DFT results

MACE-MPA-0 (machine-learned potential) run on CuInO6Sn2 (R3, #146) finished: heat of formation = -1.50 eV/atom
DFT-PBEsol run on HfO8Si2Sn (Pmmm, #47) finished: heat of formation = -2.59 eV/atom
PBE+D3(BJ) run on ReS3TaTe (P3m1, #156) finished: heat of formation = -0.52 eV/atom
DFT (LDA) run on GeO4Si (I4_1md, #109) finished: heat of formation = -2.60 eV/atom